First-principles data

Calculations on the gallium interstitial (Ga$_{\mathrm{i}}$) in Zn$_{4}$Se$_{3}$S [R3m] with r2SCAN, against HSE06's band edges yield a donor level below the CBM of 0.21 eV, an acceptor level position above E$_{v}$ of 2.26 eV and an ionization energy of the deepest defect level, measured from the nearer band edge of 0.67 eV. With r2SCAN, against HSE06's band edges, we obtain for a substitutional fluorine impurity at the sulfur site (F$_{\mathrm{S}}$) in tetragonal silicon(IV) sulfide a donor level below the CBM of 2.16 eV, an acceptor level position above E$_{v}$ of 2.94 eV and an ionization energy of the deepest defect level, measured from the nearer band edge of 2.04 eV. Calculations on a substitutional cobalt impurity at the boron site (Co$_{\mathrm{B}}$) in B$_{4}$C (tetraboron carbide) [Cm] with r2SCAN, against HSE06's band edges yield a donor level below the CBM of 2.80 eV, an acceptor level position above E$_{v}$ of 2.34 eV and an ionization energy of the deepest defect level, measured from the nearer band edge of 1.46 eV. With r2SCAN, against HSE06's band edges, we obtain for the zinc interstitial (Zn$_{\mathrm{i}}$) in Bi$_{2}$O$_{6}$S [C2/c] a donor level below the CBM of 1.31 eV and an ionization energy of the deepest defect level, measured from the nearer band edge of 1.31 eV. Calculations on the copper interstitial (Cu$_{\mathrm{i}}$) in yttrium bismuth oxide (Y$_{3}$BiO$_{6}$) [R$\bar{3}$] with r2SCAN, against HSE06's band edges yield a donor level below the CBM of 1.81 eV and an acceptor level position above E$_{v}$ of 2.03 eV. With r2SCAN+rVV10, against HSE06's band edges, we obtain for the hydrogen interstitial (H$_{\mathrm{i}}$) in strontium erbium gold telluride (SrErAuTe$_{3}$) [Cmcm] (remark: 4f levels left out) a donor level below the CBM of 0.77 eV, an acceptor level position above E$_{v}$ of 0.46 eV and an ionization energy of the deepest defect level, measured from the nearer band edge of 0.46 eV. Calculations on the chlorine interstitial (Cl$_{\mathrm{i}}$) in BeGeN$_{2}$ [Pna2$_{1}$] with r2SCAN, against HSE06's band edges yield a donor level below the CBM of 1.90 eV, an acceptor level position above E$_{v}$ of 3.13 eV and an ionization energy of the deepest defect level, measured from the nearer band edge of 1.90 eV. Calculations on the magnesium interstitial (Mg$_{\mathrm{i}}$) in Sr$_{6}$Si$_{2}$O [P2$_{1}$/c] with r2SCAN, against HSE06's band edges yield a donor level below the CBM of 0.20 eV, an acceptor level position above E$_{v}$ of 0.37 eV and an ionization energy of the deepest defect level, measured from the nearer band edge of 0.20 eV. With r2SCAN, against HSE06's band edges, we obtain for a substitutional nitrogen impurity at the oxygen site (N$_{\mathrm{O}}$) in Ba$_{5}$Si$_{8}$O$_{21}$ [C2/c] a donor level below the CBM of 5.62 eV, a depth of the deepest nitrogen defect level of 2.18 eV and an acceptor level position above E$_{v}$ of 2.18 eV. With r2SCAN, against HSE06's band edges, we obtain for the aluminum interstitial (Al$_{\mathrm{i}}$) in corundum-type Nb$_{2}$Mg$_{4}$O$_{9}$ a donor level below the CBM of 0.99 eV, an acceptor level position above E$_{v}$ of 4.51 eV and an ionization energy of the deepest defect level, measured from the nearer band edge of 1.39 eV. With r2SCAN, against HSE06's band edges, we obtain for the hydrogen interstitial (H$_{\mathrm{i}}$) in K2NiF4-type ZrBa$_{2}$O$_{4}$ a donor level below the CBM of 1.34 eV, an ionization energy of the deepest defect level, measured from the nearer band edge of 1.34 eV, an acceptor level position above E$_{v}$ of 3.26 eV and a H⁺ interstitial formation energy at the top of the valence band (chemical potential from H$_{2}$ gas) of -1.73 eV. Calculations on interstitial Cu in Dy2O3 [P-3m1] with r2SCAN, against HSE06's band edges (remark: 4f levels left out) yield a donor level below the CBM of 1.11 eV, an acceptor level position above E$_{v}$ of 4.64 eV and an ionization energy of the deepest defect level, measured from the nearer band edge of 1.50 eV. Calculations on the selenium interstitial (Se$_{\mathrm{i}}$) in MgZrO$_{3}$ (magnesium zirconium trioxide) [R3c] with r2SCAN, against HSE06's band edges yield a donor level below the CBM of 2.95 eV, an acceptor level position above E$_{v}$ of 3.72 eV and an ionization energy of the deepest defect level, measured from the nearer band edge of 2.95 eV. With r2SCAN, against HSE06's band edges, we obtain for a substitutional iron impurity at the germanium site (Fe$_{\mathrm{Ge}}$) in chalcopyrite magnesium germanium diphosphide a donor level below the CBM of 1.73 eV, an acceptor level position above E$_{v}$ of 0.68 eV, an ionization energy of the deepest defect level, measured from the nearer band edge of 0.68 eV, a defect emission peak energy of 1.26 eV and a classical capture barrier height in the configuration coordinate diagram of 2.36 eV. With r2SCAN, against HSE06's band edges, we obtain for Cr on Ga's site in GaAl7O12 [R-3] a donor level below the CBM of 5.44 eV, an acceptor level position above E$_{v}$ of 6.31 eV and an ionization energy of the deepest defect level, measured from the nearer band edge of 1.96 eV. With r2SCAN+rVV10, against HSE06's band edges, we obtain for a substitutional arsenic impurity at the tin site (As$_{\mathrm{Sn}}$) in Sn$_{3}$O$_{4}$ (tritin tetraoxide) [P2$_{1}$/c] a donor level below the CBM of 0.14 eV, an acceptor level position above E$_{v}$ of 2.34 eV and an ionization energy of the deepest defect level, measured from the nearer band edge of 0.14 eV. Calculations on interstitial Cl in Ga4SnSb2Te [I-42m] with r2SCAN+rVV10, against HSE06's band edges yield a donor level below the CBM of 0.15 eV, an acceptor level position above E$_{v}$ of 0.64 eV and an ionization energy of the deepest defect level, measured from the nearer band edge of 0.15 eV. With r2SCAN+rVV10, against HSE06's band edges, we obtain for the sodium interstitial (Na$_{\mathrm{i}}$) in SbAsS$_{3}$ [Pnma] a donor level below the CBM of 0.57 eV, an acceptor level position above E$_{v}$ of 1.33 eV and an ionization energy of the deepest defect level, measured from the nearer band edge of 0.57 eV. With r2SCAN, against HSE06's band edges, we obtain for Pd on Si's site in BeSiAsP [Cc] a donor level below the CBM of 1.27 eV. With r2SCAN+rVV10, against HSE06's band edges, we obtain for the phosphorus interstitial (P$_{\mathrm{i}}$) in cesium indium antimonide (Cs$_{2}$In$_{2}$Sb$_{3}$) [P2$_{1}$/c] a donor level below the CBM of 1.08 eV, an acceptor level position above E$_{v}$ of 0.67 eV and an ionization energy of the deepest defect level, measured from the nearer band edge of 0.67 eV. With r2SCAN+rVV10, against HSE06's band edges, we obtain for As on S's site in Ge4SeS3 [P-1] a donor level below the CBM of 1.50 eV, an acceptor level position above E$_{v}$ of 0.14 eV and an ionization energy of the deepest defect level, measured from the nearer band edge of 0.14 eV. Calculations on interstitial Te in Ca3MgO4 [Cmmm] with r2SCAN, against HSE06's band edges yield a donor level below the CBM of 3.32 eV, an acceptor level position above E$_{v}$ of 4.47 eV and an ionization energy of the deepest defect level, measured from the nearer band edge of 2.29 eV. Calculations on the aluminum interstitial (Al$_{\mathrm{i}}$) in columbite-type tin(IV) oxide with a hydrogen-like model (on r2SCAN's band mass) (remark: a hydrogen-like estimate) yield a donor level below the CBM of 0.02 eV and an ionization energy of the deepest defect level, measured from the nearer band edge of 0.19 eV. With r2SCAN, against HSE06's band edges, we obtain for interstitial Ni in MgSiAsP [I212121] a donor level below the CBM of 1.39 eV and an ionization energy of the deepest defect level, measured from the nearer band edge of 0.50 eV. Calculations on a substitutional aluminum impurity at the tin site (Al$_{\mathrm{Sn}}$) in bismuth tin oxide (Bi$_{12}$SnO$_{20}$) [I23] with r2SCAN, against HSE06's band edges yield a donor level below the CBM of 3.01 eV, an acceptor level position above E$_{v}$ of 0.51 eV, an ionization energy of the deepest defect level, measured from the nearer band edge of 0.51 eV, a defect emission peak energy of 2.36 eV and a classical capture barrier height in the configuration coordinate diagram of 2.03 eV. Calculations on a substitutional scandium impurity at the gallium site (Sc$_{\mathrm{Ga}}$) in indium gallium oxide (InGa$_{3}$O$_{6}$) [P$\bar{1}$] with r2SCAN, against HSE06's band edges yield a donor level below the CBM of 3.06 eV and an ionization energy of the deepest defect level, measured from the nearer band edge of 0.70 eV. Calculations on Fe on Al's site in wurtzite AlN [P63mc] with r2SCAN, against HSE06's band edges yield a donor level below the CBM of 4.61 eV, an acceptor level position above E$_{v}$ of 3.75 eV and an ionization energy of the deepest defect level, measured from the nearer band edge of 1.85 eV. Calculations on a substitutional gold impurity at the beryllium site (Au$_{\mathrm{Be}}$) in ZnBeSi$_{2}$As$_{4}$ [I$\bar{4}$] with r2SCAN, against HSE06's band edges yield a donor level below the CBM of 1.69 eV, an acceptor level position above E$_{v}$ of 0.63 eV, an ionization energy of the deepest defect level, measured from the nearer band edge of 0.63 eV, a defect emission peak energy of 1.05 eV and a classical capture barrier height in the configuration coordinate diagram of 3.25 eV. Calculations on Li on Zn's site in HgZn3O4 [Pmn21] with r2SCAN, against HSE06's band edges yield a donor level below the CBM of 0.88 eV, an ionization energy of the deepest defect level, measured from the nearer band edge of 0.35 eV and a dopant acceptor ionization energy E$_{A}$ − E$_{V}$ of 0.35 eV. Calculations on the aluminum interstitial (Al$_{\mathrm{i}}$) in zincblende cadmium monosulfide with a hydrogen-like model (on r2SCAN's band mass) (remark: a hydrogen-like estimate) yield a donor level below the CBM of 0.03 eV and an ionization energy of the deepest defect level, measured from the nearer band edge of 0.24 eV. With a hydrogen-like model (on r2SCAN+rVV10's band mass), we obtain for the copper interstitial (Cu$_{\mathrm{i}}$) in HgAg$_{2}$GeTe$_{3}$S [Cm] (remark: a hydrogen-like estimate) a donor level below the CBM of 0.01 eV and an ionization energy of the deepest defect level, measured from the nearer band edge of 0.01 eV. Calculations on a substitutional titanium impurity at the bismuth site (Ti$_{\mathrm{Bi}}$) in bismuth magnesium oxide (Bi$_{2}$Mg$_{4}$O$_{9}$) [P$\bar{3}$c1] with r2SCAN, against HSE06's band edges yield a donor level below the CBM of 1.53 eV, an acceptor level position above E$_{v}$ of 1.31 eV and an ionization energy of the deepest defect level, measured from the nearer band edge of 1.31 eV.